Simulation summary

WMoSe4 (P-6m2, No. 187), neutral W-on-Mo antisite (WMo), 24-atom cell, chemical potentials of the pure elements / PBE (remark: doubtful: it includes the strain energy of another functional's geometry) / formation energy: 0.35 eV
SnSi5C6 (P3m1, No. 156), neutral C vacancy (VC) (site 4 of 6), 48-atom cell, chemical potentials of the pure elements / PBEsol / formation energy: 3.52 eV
TaNb5As6 (P-6m2, No. 187), neutral As vacancy (VAs) (site 3 of 3), 36-atom cell, chemical potentials of the pure elements / r2SCAN / formation energy: 4.22 eV
Al3P2As (C222), neutral Al interstitial, 24-atom cell, from the pure elements / SevenNet-0 (machine-learned potential) / formation energy: 1.97 eV
Ge2SeTe (Cm, No. 8), neutral Te-on-Se antisite (TeSe) (site 2 of 3), 36-atom cell, chemical potentials of the pure elements / optB88-vdW (remark: doubtful: it includes the strain energy of another functional's geometry) / formation energy: 0.42 eV
Ga6PAs3Sb2 (P1, No. 1), neutral Ga-on-As antisite (GaAs) (site 3 of 3), 24-atom cell, chemical potentials of the pure elements / PET-OMat-S (machine-learned potential) / formation energy: 1.36 eV
WMo2VSe8 (P-6m2, No. 187), neutral Mo vacancy (Vac_Mo), 36-atom cell, chemical potentials of the pure elements / PBE+D3(BJ) / formation energy: 5.46 eV
In3GaAlSb5 (R3m, No. 160), neutral In vacancy (VIn) (site 1 of 3), 40-atom cell, chemical potentials of the pure elements / PET-OMat-S (machine-learned potential) / formation energy: 1.85 eV